* C4Cl3CoO4Ge in R3, at 0.5 GPa: r2SCAN+D3(BJ) volumetric change -4.356 %